First-principles data

formula  space group  theory  result
Cu2GaAlSe4  I-42m  r²SCAN  avg. Bader vol. (Cu) 15.1 Å^3; avg. Bader vol. (Ga) 14.8 Å^3; avg. Bader vol. (Al) 6.6 Å^3; avg. Bader vol. (Se) 30.5 Å^3
WTiB3  Cmcm  r²SCAN  avg. Bader vol. (Ti) 8.2 Å^3; avg. Bader vol. (W) 13.0 Å^3; avg. Bader vol. (B) 8.3 Å^3
Pd2MgRb2O6  C2/m  r²SCAN  avg. Bader vol. (Rb) 22.4 Å^3; avg. Bader vol. (Mg) 4.7 Å^3; avg. Bader vol. (Pd) 11.5 Å^3; avg. Bader vol. (O) 13.7 Å^3
C12H12N10NiO4S2  P-1  r2SCAN+rVV10  avg. Bader vol. (Ni) 8.8 Å^3; avg. Bader vol. (C) 8.5 Å^3; avg. Bader vol. (O) 17.1 Å^3; avg. Bader vol. (N) 14.2 Å^3; avg. Bader vol. (H) 3.9 Å^3; avg. Bader vol. (S) 31.8 Å^3
In3Ti2Zr2  Cmmm  r²SCAN  avg. Bader vol. (Zr) 18.6 Å^3; avg. Bader vol. (Ti) 14.9 Å^3; avg. Bader vol. (In) 25.9 Å^3
Li3Cr2P2O8F2  P-1  r2SCAN+U  avg. Bader vol. (Li) 3.0 Å^3; avg. Bader vol. (Cr) 8.9 Å^3; avg. Bader vol. (P) 2.8 Å^3; avg. Bader vol. (O) 15.3 Å^3; avg. Bader vol. (F) 12.9 Å^3
CuMgY2  Cmcm  r²SCAN  avg. Bader vol. (Y) 21.8 Å^3; avg. Bader vol. (Mg) 21.7 Å^3; avg. Bader vol. (Cu) 32.9 Å^3
BaCuTe2O7  Ama2  r²SCAN  avg. Bader vol. (Ba) 23.9 Å^3; avg. Bader vol. (Cu) 10.6 Å^3; avg. Bader vol. (Te) 12.9 Å^3; avg. Bader vol. (O) 13.5 Å^3
Np2O2BrCl  P4mm  r2SCAN+U  avg. Bader vol. (Np) 19.4 Å^3; avg. Bader vol. (O) 12.1 Å^3; avg. Bader vol. (Br) 29.6 Å^3; avg. Bader vol. (Cl) 25.9 Å^3
C11H16Cl2N2OPdS  P-1  r2SCAN+rVV10  avg. Bader vol. (Cl) 31.4 Å^3
Li3BP2O8  P-1  r²SCAN  avg. Bader vol. (Li) 3.2 Å^3; avg. Bader vol. (B) 1.1 Å^3; avg. Bader vol. (P) 2.7 Å^3; avg. Bader vol. (O) 15.4 Å^3
IrZrSi  Pnma  r²SCAN  avg. Bader vol. (Zr) 13.2 Å^3; avg. Bader vol. (Ir) 21.8 Å^3; avg. Bader vol. (Si) 13.2 Å^3
AuZr2N  Cmcm  r²SCAN  avg. Bader vol. (Zr) 13.9 Å^3; avg. Bader vol. (Au) 24.0 Å^3; avg. Bader vol. (N) 12.3 Å^3
TlCaScBr6  P-31c  r2SCAN+rVV10  avg. Bader vol. (Tl) 32.7 Å^3; avg. Bader vol. (Ca) 13.7 Å^3; avg. Bader vol. (Sc) 10.4 Å^3; avg. Bader vol. (Br) 40.6 Å^3
GaZn2Pd4Zr  P4/mmm  r²SCAN  avg. Bader vol. (Zr) 12.8 Å^3; avg. Bader vol. (Pd) 18.0 Å^3; avg. Bader vol. (Zn) 12.3 Å^3; avg. Bader vol. (Ga) 12.5 Å^3
Cu5Pt3  Cmmm  r²SCAN  avg. Bader vol. (Pt) 17.2 Å^3; avg. Bader vol. (Cu) 10.6 Å^3
FeSeS  P213  r²SCAN  avg. Bader vol. (Fe) 9.8 Å^3; avg. Bader vol. (Se) 17.6 Å^3; avg. Bader vol. (S) 16.3 Å^3
Sr4AgIn  P21/m  r²SCAN  avg. Bader vol. (Sr) 26.8 Å^3; avg. Bader vol. (Ag) 54.4 Å^3; avg. Bader vol. (In) 70.2 Å^3
SnPt4Sc5  P4/mmm  r²SCAN  avg. Bader vol. (Sc) 10.6 Å^3; avg. Bader vol. (Pt) 25.7 Å^3; avg. Bader vol. (Sn) 31.8 Å^3
NpTlSe2Cl  P21/m  r2SCAN+rVV10  avg. Bader vol. (Tl) 31.0 Å^3; avg. Bader vol. (Np) 20.1 Å^3; avg. Bader vol. (Se) 33.7 Å^3; avg. Bader vol. (Cl) 33.7 Å^3
zinc-blende ZnPo  -  r2SCAN+rVV10  avg. Bader vol. (Zn) 18.8 Å^3; avg. Bader vol. (Po) 43.3 Å^3
Y6C3Cl5  C2/m  r²SCAN  avg. Bader vol. (Y) 14.6 Å^3; avg. Bader vol. (C) 21.0 Å^3; avg. Bader vol. (Cl) 29.2 Å^3
CuMoF6  P-1  r2SCAN+U  avg. Bader vol. (Cu) 8.9 Å^3; avg. Bader vol. (Mo) 10.4 Å^3; avg. Bader vol. (F) 14.0 Å^3
Fr2PtS2  Immm  r2SCAN+rVV10  avg. Bader vol. (Fr) 36.7 Å^3; avg. Bader vol. (Pt) 23.4 Å^3; avg. Bader vol. (S) 25.8 Å^3
BaAs  C2/m  r2SCAN+rVV10  avg. Bader vol. (Ba) 28.9 Å^3; avg. Bader vol. (As) 37.0 Å^3
SrZn(OH)4·H2O  P-1  r²SCAN  avg. Bader vol. (Sr) 17.4 Å^3; avg. Bader vol. (Zn) 11.8 Å^3; avg. Bader vol. (O) 17.4 Å^3; avg. Bader vol. (H) 2.2 Å^3
NiY5S4  C2/m  r²SCAN  avg. Bader vol. (Y) 15.5 Å^3; avg. Bader vol. (Ni) 28.5 Å^3; avg. Bader vol. (S) 27.2 Å^3
Rh2Sc6O  P21/c  r²SCAN  avg. Bader vol. (Sc) 13.2 Å^3; avg. Bader vol. (Rh) 36.6 Å^3; avg. Bader vol. (O) 12.5 Å^3
GaAgGeS4  P1  r²SCAN  avg. Bader vol. (Ag) 22.9 Å^3; avg. Bader vol. (Ga) 12.2 Å^3; avg. Bader vol. (Ge) 12.5 Å^3; avg. Bader vol. (S) 28.1 Å^3
BaSe2O5  P21/c  r²SCAN  avg. Bader vol. (Ba) 24.7 Å^3; avg. Bader vol. (Se) 14.6 Å^3; avg. Bader vol. (O) 15.5 Å^3
tetragonal Cr2B  -  r²SCAN  avg. Bader vol. (Cr) 9.5 Å^3; avg. Bader vol. (B) 8.7 Å^3
Zr2Mo4C3As3  C2/c  r²SCAN  avg. Bader vol. (Zr) 12.1 Å^3; avg. Bader vol. (Mo) 13.2 Å^3; avg. Bader vol. (C) 11.2 Å^3; avg. Bader vol. (As) 20.2 Å^3